Formula, Space group, Method, Electron density of states mass [m_e], Effective density of conduction states at 300 K [per cm³], Distance to the next conduction band of its spin [eV], Hole mass [m_e], Hole density of states mass [m_e], Effective density of valence states at 300 K [per cm³]
NaCu2(SO4)2(OH)·H2O, Cm, DFT (r2SCAN), 19, 2e+21, 3.47, 9.6, 9.1, 6.9e+20